Formula; Symmetry; Case; Functional; Result
pyrochlore lead pyrotantalate; Fd-3m, no. 227; -; r²SCAN+rVV10; E_f -2.5 eV per atom
Cu(NH3)2(C2N3)2; P2_1/c, no. 14; -; r²SCAN+rVV10; compression modulus 18 GPa
La2CuTe4; P21; -; r2SCAN meta-GGA; E_f -1.4 eV per atom
In2GeSiSe6; P31m; -; r²SCAN+rVV10; "density 5.28 g/cc; energy above the convex hull of competing phases 0 meV per atom; cohesive energy Ec 3.61 eV per atom"
ordered Mg0.5Cd0.5Te0.75Se0.25; C2, no. 5; -; r²SCAN+rVV10; E_f -0.8 eV per atom
RhB; P63/mmc; (10-11) surface; r2SCAN meta-GGA; work function Φ 5.2 eV
AgHg2GaTe4; I-42m; -; evGW0; calculated energy gap 0.5 eV
Ba2Bi2O5; P21/c; -; HSE06 hybrid DFT; E_f -1.9 eV per atom